First-principles data

At the LAK on r2SCAN geometries level, a Zn atom (bonded to 4 O; 3.48 Å from the defect) at an O vacancy holding one H (charge +1; as H on metal; the missing O was bonded to 1 In and 2 Ga; nearest metals Ga at 2.0 Å, In at 2.0 Å, Ga at 2.4 Å, Ga at 3.5 Å and Zn at 3.5 Å) in amorphous In-Ga-Zn-O (In:Ga:Zn = 2:3:1) (remark: such values missed their lab check; a learned potential made the glass) shows a ⁶⁷Zn C_Q of 27.8 MHz.
According to HISS, an O vacancy holding one H in amorphous InGaZnO4 (cooled at 270 K/ps) (remark: a learned potential made the glass; not checked against measurements; in r2SCAN it would probably ionise first at some sites) has an inter-site standard deviation of the lowest single-step barrier, metal-bound H to hydroxyl, charge +1 of 0.33 eV and a site-to-site variation (standard deviation) of the lowest single-step migration energy, H moving among metals at charge +1 of 0.59 eV.
At the r2SCAN with semicore states level, an O atom (bonded to 2 In and 1 Ga at 1.84 to 2.18 Å) in amorphous InGaO_x (In/Ga = 2/1) (quenched structure 2, no defects) (remark: such values missed their lab check; a learned potential made the glass) shows an oxygen-17 quadrupolar coupling C_Q of 5.76 MHz.
According to r2SCAN ΔSCF on r2SCAN+rVV10 geometries, an N atom (in C2H6N; bonded to 2 C, and to Ge of the surface) of the adsorbed product of the step Ge-H* + SiMe3(NMe2) → Ge-NMe2* + SiHMe3 on Ge(100)-(2×1) with the dangling bond of every dimer atom saturated by one H (areal coverage of 0.78 per square nanometer) (remark: the product may have lower forms) has a N 1s binding energy (referenced to the vacuum level of the adsorbate-free surface, calibrated to one measured line) of 402.45 eV.